Calculated properties

Formula; Space group; Functional; Cell volume per atom [Å^3/atom]
ordered CsNaBiTe0.5S1.5; Pc, #7; r2SCAN+rVV10; 34.9
Al3 Hf6 Pd8 Sn3; P-4m2, #115; r²SCAN; 18.9